Simulation summary

According to DFT-r2SCAN, Sr3AlSi3 (C2/m) has a volume-normalised absorption cross-section of a small spherical particle in water over 400–700 nm of 12 μm²/μm³ and a volume-normalised absorption cross-section of a small spherical particle in water over 700–1350 nm of 5.4 μm²/μm³.

According to DFT-r2SCAN, Y2Ga3Al (Fmmm, No. 69) has a volume-normalised absorption cross-section of a small spherical particle in water over 400–700 nm of 13 μm²/μm³ and a volume-normalised absorption cross-section of a small spherical particle in water over 700–1350 nm of 6.8 μm²/μm³.